[BEEF-vdW on rev-vdW-DF2 geometries] Ta-terminated (0001) face of θ-TaN, ordered monolayer of the phosphonic acid C10H6F17O3P (R-PO(OH)2 → RPO3H* + ½ H2, R = 1H,1H,2H,2H-perfluorodecyl), coverage 2.69 molecules nm⁻², 1 per surface cell (remark: not checked against measurements; the uncoated surface has a lower, rebuilt form; a packing that reacted further is lower, so the layer may not last): reaction energy per molecule (from the uncoated surface and the gas, negative if favourable) = -3.27 eV
[DD-PBE0 on HSE06 geometries] zincblende Si₀.₅Ge₀.₅, B–F complex (B_Ge–Fᵢ), an ordered alloy, charge -1, spin 1/2, about Cs symmetry, nucleus: Si with 4 Ge at 2.36 to 2.41 Å, 2.36 Å from the atom with the most spin, mean of 2 alike (remark: this charge is never the stable one; probably depends on the cell's size): net spin on the atom (in its Voronoi cell) = 0.044 electrons
[DFT-r2SCAN] amorphous In-Zn-O with In:Zn = 2:1, O atom (bonded to 3 In and 1 Zn; 3.17 Å from the defect) at an O vacancy holding one H (charge +1; as H on metal; the missing O was bonded to 3 In; nearest metals In at 2.0 Å, In at 2.3 Å, In at 2.4 Å, In at 3.1 Å and In at 3.2 Å) (remark: not checked against measurements; a learned potential made the glass; the structure isn't a minimum in HSE06; without the cell's charged background, about 0.2 eV higher per unit of positive charge; with the core hole its sign may differ): initial-state O 1s binding-energy shift (relative to its element's mean in the defect-free film) = 0.08 eV, initial-state O 1s binding-energy shift (relative to the same atom without the defect) = 0.08 eV
[DFT-r2SCAN] Ta2AlC (P63/mmc), Rh migration by the interstitial mechanism: magnetic moment of Rh (in the lowest state) = 0 μB, relaxation volume (in the lowest state) = 13.1 Å³, shortest Rh-Al distance (in the lowest state) = 2.25 Å, shortest Rh-Ta distance (in the lowest state) = 2.84 Å
[DFT-HSE06] 4H-SiC, B–Sc complex (BC–ScSi), 4H polytype, charge -1, spin 1/2, on the hexagonal site of C and the quasi-cubic site of Si, about Cs symmetry, nucleus: C with 4 Si at 1.86 to 1.90 Å, 2.82 Å from the atom with the most spin, mean of 2 alike: principal ¹³C hyperfine value (smallest in size) = 21.0 MHz, principal ¹³C hyperfine value (middle in size) = 21.1 MHz, principal ¹³C hyperfine value (largest in size) = 34.1 MHz, core-polarization part of the isotropic ¹³C hyperfine coupling = -4.08 MHz
[LC-ωPBE-D3(BJ)/SMD//B3LYP-D4] Si-Si oxidation in the Si(SiH₃)F₂-SiH₃ silicon cluster model by H₂O₂(aq), stepwise oxidation mechanism, 4 additional explicit waters, etchant concentration 1 mol/L (remark: this method missed its lab check): Gibbs energy barrier at 25 °C (largest rise from the reactants or any minimum reached first) = 73.7 kJ/mol, log10 of the Eyring rate per bond in s⁻¹ (25 °C, 1 mol/L of etchant) = -0.1
[ωB97X-D3(BJ)] gas-phase protolysis Pt(acac)2 + H2O2 → Pt(acac)(OOH) + Hacac, Hacac: acetylacetone (enol), acac: acetylacetonate: Pt-O distance (reacting bond in the first reactant) = 1.99 Å, Pt-O Mayer bond order (reacting bond in the first reactant) = 1.21, Hirshfeld charge on the Pt in the first reactant = 0.34 e, H-O distance (reacting bond in the second reactant) = 0.97 Å, H-O Mayer bond order (reacting bond in the second reactant) = 0.98
[a mean-field microkinetic model on optB88-vdW//rev-vdW-DF2 (worse than guessing on published processes)] thermal Ni ALD on Ni(111) with Cp2Ni dosed first, O₂ second and NH₃ third, doses: 10 Pa for 2 s then 100 Pa for 10 s then 100 Pa for 10 s, with 5 s purges (remark: this model missed its lab check; the model has no sink for the precursor's carbon, so any that stays limits growth; saturation is unsure, as dense layers rebuild the surface; self-limited growth, with solid C favoured): net Ni growth per cycle (100 °C) = 1.9 atoms/nm²
[G0W0@ωB97X-D3(BJ)//ωB97X-D3(BJ)] gaseous Si(NEtMe)(OMe)2, name: (ethylmethylamido)dimethoxosilicon (remark: not checked against measurements): binding energy of occupied level 13 (counted from the highest, with levels of like energy grouped) = 14.2 eV, binding energy of occupied level 14 (counted from the highest, with levels of like energy grouped) = 14.8 eV, binding energy of occupied level 15 (counted from the highest, with levels of like energy grouped) = 15.3 eV, binding energy of occupied level 16 (counted from the highest, with levels of like energy grouped) = 15.8 eV, binding energy of occupied level 17 (counted from the highest, with levels of like energy grouped) = 16.3 eV, binding energy of occupied level 18 (counted from the highest, with levels of like energy grouped) = 16.4 eV
[r2SCAN+rVV10] hydroxylated (-111) face of monoclinic-phase HfO₂ with singly coordinated OH at 2.3 nm⁻² and bridging OH at 2.3 nm⁻², band of the bend of OH bonded to two Hf (the higher in wavenumber of 2 such; 2 modes per cell) at the reacting site before the step O-H* + Si2Cl6 → O-Si(SiCl3)Cl2* + HCl (SiCl3 = trichlorosilyl), cell covering 1.3 square nanometres (remark: such values missed their lab check in r2SCAN+rVV10): harmonic wavenumber of the band's lowest mode = 1081 cm-1, harmonic wavenumber of the band's highest mode = 1089 cm-1
[rev-vdW-DF2//r2SCAN+rVV10] RuCp2 adsorbed on Si(111), with one F on each top Si atom, 0.87 intact molecules per nm² (remark: not checked against measurements; the gap nearly closes, so it's sensitive to the cell and method; an idealized termination): adsorption energy (negative if bound) = -0.37 eV
[LAK on r2SCAN geometries] non-crystalline In–Ga–Zn oxide with [In]:[Ga]:[Zn] = 3:2:1, O atom (bonded to 2 Ga and 1 Zn; 2.23 Å from the defect) at interstitial H (charge +1; as a hydroxyl; nearest metals Ga at 2.4 Å, Zn at 2.7 Å, In at 2.7 Å, Ga at 2.8 Å and In at 3.2 Å) (remark: such values missed their lab check; a learned potential made the glass): quadrupole coupling C_Q of ¹⁷O = 5.50 MHz